First-principles data

When the reaction Ti(CH3NCH2)(N(CH3)2)* → Ti(N(CH3)2)* + CH3NCH2* on Si/Ti-terminated Ti5Si3(0001) is calculated with r²SCAN+rVV10//rev-vdW-DF2 (remark: this method puts whole depositions too far uphill; run without spin, with rev-vdW-DF2's change with spin added; the program warned about an electronic state), the ΔE_rxn (species adsorbed separately) is 0.40 eV. We ran rev-vdW-DF2 on *AlClI2 → *AlClI + *I on Ni2Al3(10-11) (Al-terminated) (remark: this method puts whole depositions too far uphill) and found that its ΔE_rxn (species adsorbed separately) is -0.07 eV.